| Formula | System | Method | Remark | Change in adsorption energy from the clean surface (positive if weaker) [eV] |
|---|---|---|---|---|
| Al(CH$_{3}$)$_{2}$ adsorbed on F-precovered (17.2 nm⁻²) Al-terminated Al$_{3}$Ta(110) | 1.4 nm² surface supercell | optB88-vdW//rev-vdW-DF2 | the same calculation in rev-vdW-DF2 missed its lab check on clean surfaces; the surface itself rearranges; the layer rearranges into a lower form than its reference; may include a further rebuilding of the surface; the layer is metastable; it binds differently on the clean surface | -0.76 |
| Zn-precovered Ru(0001) (15.7 Zn per nm²) with adsorbed ZnCl | 1.02 nm² surface supercell | r2SCAN+rVV10//rev-vdW-DF2 | the same calculation in rev-vdW-DF2 missed its lab check on clean surfaces; an adsorbed state may be short-lived | 0.78 |